[r2SCAN] tetragonal Zr2NbPt9 (P4/mmm), Zn(Pt) center (site 2 of 4), substitution level 1/18: ΔE_sub = 1.76 eV
[PET-MAD-S 1.6 (machine-learned potential)] hexagonal HfTiAsP (P-6m2), Zr(Hf) center, substitution level 1/8: ΔE_sub = -0.29 eV
[r²SCAN+rVV10] monoclinic barium indium oxide (C2/m), Ga(In) center, substitution level 1/8 (remark: doubtful: it includes the strain energy of another functional's geometry): ΔE_sub = -0.70 eV
[HSE06] monoclinic Nb2VCN2 (Pm), B(C) center (site 1 of 2), substitution level 1/4: ΔE_sub = 1.49 eV
[r²SCAN+rVV10] monoclinic MnCrF5 (C2/c), Ga(Mn) center, substitution level 1/4 (remark: doubtful: it includes the strain energy of another functional's geometry): ΔE_sub = 2.11 eV
[HSE06] orthorhombic GeSi6C (Amm2), Bi(Ge) center, substitution level 1/4 (remark: doubtful: it includes the strain energy of another functional's geometry): ΔE_sub = 1.84 eV
[HSE06+D3(BJ)] triclinic Zr3S5Se (P1), I(Se) center, substitution level 1/4 (remark: doubtful: it includes the strain energy of another functional's geometry): ΔE_sub = 0.28 eV
[PET-MAD-S 1.6 (machine-learned potential)] rhombohedral BaMg2Zn2Ge2 (R-3m), Si(Ge) center, substitution level 1/8: ΔE_sub = 0.41 eV
[PET-OMat-S (machine-learned potential)] rhombohedral YCu3Se3 (R-3), Ni(Cu) center, substitution level 1/12: ΔE_sub = 0.43 eV
[PBEsol] monoclinic La3Co2Ni4 (C2/m), Y(La) center (site 2 of 2), substitution level 1/9: ΔE_sub = -0.27 eV
[PBEsol] Mo2GaC MAX phase, Co(Ga) center, substitution level 1/8: ΔE_sub = 1.52 eV
[HSE06] hexagonal Nb4SnC2P (P-6m2), In(Sn) center, substitution level 1/4 (remark: doubtful: it includes the strain energy of another functional's geometry): ΔE_sub = -0.12 eV
[MACE-MPA-0+D3(BJ) (machine-learned potential)] high-temperature hexagonal barium aluminum oxide, Sc(Al) center, substitution level 1/12: ΔE_sub = -0.13 eV
[r2SCAN] tetragonal In4BiTe3 (I4/mmm), I(Te) center (site 1 of 2), substitution level 1/12: ΔE_sub = 0.00 eV
[PBEsol] orthorhombic HfWSi (Pnma), Ge(Si) center, substitution level 1/8: ΔE_sub = 0.54 eV
[PET-MAD-S 1.6 (machine-learned potential)] Nb5Si2P (Fmmm), Ge substituting for Si, 1 in 8: ΔE_sub = 0.68 eV
[PET-OMat-S (machine-learned potential)] monoclinic AlB2N3 (Pm), Sb(N) center (site 4 of 6), substitution level 1/36: ΔE_sub = 9.38 eV
[HSE06] CdHgSSe (Pm), Au substituting for Cd (site 1 of 2), 1 in 8 (remark: doubtful: it includes the strain energy of another functional's geometry): ΔE_sub = 2.72 eV
[r2SCAN] monoclinic BaMg2Sb2 (C2/c), Se(Sb) center, substitution level 1/16 (remark: doubtful: it includes the strain energy of another functional's geometry): ΔE_sub = -0.44 eV
[SevenNet-0+D3(BJ) (machine-learned potential)] monoclinic BeZnI4 (C2), Se(I) center, substitution level 1/24: ΔE_sub = 1.30 eV
[PBEsol] cubic Nb3Rh (Pm-3n), Sc(Nb) center, substitution level 1/24: ΔE_sub = 0.03 eV
[LDA] tetragonal MgZnSi2P4 (I-4), As(P) center, substitution level 1/16 (remark: doubtful: it includes the strain energy of another functional's geometry): ΔE_sub = 0.32 eV
[MACE-MPA-0 (machine-learned potential)] trigonal GaAlPAs (P3m1), Ge(P) center, substitution level 1/9: ΔE_sub = 1.53 eV
[GAM] trigonal Zr2S3 (P-31c), Ti(Zr) center (site 2 of 3), substitution level 1/16 (remark: doubtful: it includes the strain energy of another functional's geometry): ΔE_sub = 0.43 eV